Compound & System & Theory & Remark & Result \\
\hline
layered hexagonal (held flat) Zn0.67Mg0.33O with Be on 16.7% of the cation sites & stress-free, one quasi-random Zn24Mg16Be8O48 cell & r2SCAN+rVV10 & not checked against measurements & unit-cell edge length a 3.300 Å; c-axis length 4.434 Å \\
wurtzite GaN:Be (18.8% of cation sites) with compensating N vacancies (6.25% of N sites) & stress-free, one quasi-random Ga39Be9N45 cell & PBEsol & not checked against measurements & unit-cell edge length a 3.144 Å; c-axis length 5.109 Å \\
wurtzite GaN alloyed with La at 33.3% of the cation sites & (0001) film at -3% biaxial strain, one quasi-random Ga32La16N48 cell & PBEsol & not checked against measurements & unit-cell edge length a 3.328 Å; c-axis length 5.659 Å \\
polar orthorhombic HfO$_2$ (space group 29) with a cation-site Ti fraction of 6.25% & (001) film at -3% biaxial strain, one quasi-random Hf30Ti2O64 cell & PBEsol & not checked against measurements & unit-cell edge length a 5.062 Å; lattice parameter b 4.849 Å; c-axis length 5.132 Å \\
sphalerite-type Al$_{0.75}$Sc$_{0.25}$N with Zn and Si occupying 8.33% and 8.33% of the cation sublattice, respectively & stress-free, one quasi-random Al28Sc12Si4Zn4N48 cell & r²SCAN & not checked against measurements & unit-cell edge length a 4.495 Å \\
polar orthorhombic (Pca21) ZrO2 with Gd on 3.12% of the cation sites, Sc on 3.12% of the cation sites and compensating vacancies on 1.56% of the O sites & stress-free, one quasi-random Zr30GdScO63 cell & r2SCAN+rVV10 & not checked against measurements & unit-cell edge length a 5.273 Å; lattice parameter b 5.073 Å; c-axis length 5.107 Å \\
polar Pca2₁ phase of ZrO$_2$ with 3.12 cat.% Mg and compensating vacancies on 1.56% of O sites & (111) film at -1% biaxial strain, one quasi-random Zr31MgO63 cell & r2SCAN+rVV10 & not checked against measurements & unit-cell edge length a 5.240 Å; lattice parameter b 5.047 Å; c-axis length 5.075 Å \\
wurtzite-type GaN with calcium substituted on 16.7% and hafnium on 16.7% of the cation sites & stress-free, one quasi-random Ga32Ca8Hf8N48 cell & LDA & not checked against measurements & unit-cell edge length a 3.318 Å; c-axis length 5.238 Å \\